{"compound": "initially bare α-quartz SiO2(0001), closed by siloxane bridges, then modified (added HF: 4.9 per nm²)", "system": "recoil ejection of Si(OH)2 from the surface, kick along the outward normal to the group Si(OH)2 as a whole, which has 2 Si-O bonds to the surface and whose Si lies 1.32 Å below the highest atom, 1.44 nm² cell at 0 K", "method": "PBEsol on r2SCAN geometries", "remark": "not checked against measurements", "rigid separation energy of neutral Si(OH)₂ from the surface (no atoms relaxed) [eV]": 11.46}
{"compound": "Ga(C₂H₅)₂F + HF → Ga(C₂H₅)F₂ + C₂H₆ (gas-phase protonolysis)", "method": "ωB97X-D3(BJ)", "Ga–C bond distance (reacting bond, first reactant) [angstrom]": 1.96, "Ga-C Mayer BO (reacting bond, reactant 1)": 1.03, "Ga partial charge in the first reactant (Hirshfeld scheme) [e]": 0.57, "length of the reacting H–F bond in the second reactant [angstrom]": 0.93, "Mayer bond order in reactant 2 of the H–F bond involved in the reaction": 0.97}
{"compound": "Sn_4 cluster on the clean TaC(100) surface", "system": "unreacted with the surface", "method": "r2SCAN+rVV10", "remark": "this method missed its lab check", "energy change on going from the flat-lying to the heaped or upright form [eV]": 0.57}
{"compound": "ZrSi₂", "space_group": "Cmcm", "system": "boron trapped by the silicon vacancy, the lowest of the inequivalent Si sites", "method": "r2SCAN+rVV10 on rescaled r2SCAN geometries", "remark": "not checked against measurements", "log10 of the vacancy concentration per host atom required to trap 50% of the B at 100 °C": -42.3, "log10 of the vacancy concentration per host atom required to trap 50% of the B at 400 °C": -23.7, "log10 of the vacancy concentration per host atom required to trap 50% of the B at 800 °C": -15.1}